First-principles data

β-ZnC2O4, positive charge carriers (holes) by HSE06 with spin–orbit coupling => Seebeck coefficient at 300 K (doping 1e+18 per cm³) 694 μV/K, Seebeck coefficient at 300 K (doping 1e+19 per cm³) 495 μV/K, Seebeck coefficient at 300 K (doping 1e+20 per cm³) 299 μV/K, Seebeck coefficient at 300 K (doping 1e+21 per cm³) 115 μV/K